Q: What does PBEsol give for Ti4Mn3Rh [P4/mmm]?
A: The R(589 nm) is 61.95 %, the real refractive index (193 nm) is 0.751 and the Im(ñ) at 193 nm is 2.549.

Q: What does PBEsol give for MnOF$_{2}$ [P4/mmm]?
A: The R(589 nm) is 20.51 %, the real refractive index (589 nm) is 1.517, the Im(ñ) at 589 nm is 1.140, the real refractive index (193 nm) is 1.179 and the Im(ñ) at 193 nm is 0.513.

Q: What does LAK give for Zr$_{4}$MnFeZn$_{2}$ [P4/mmm] (1/1 superlattice)?
A: The R(589 nm) is 53.95 %, the real refractive index (589 nm) is 3.942, the Im(ñ) at 589 nm is 3.134, the real refractive index (193 nm) is 1.274 and the Im(ñ) at 193 nm is 2.313.

Task: estimate the PBEsol result for PtMn$_{2}$Ni$_{2}$ [P4/m] (1/1 superlattice).
Answer: R(589 nm) 59.43 %, Im(ñ) at 589 nm 3.739, real refractive index (193 nm) 1.124 and Im(ñ) at 193 nm 1.882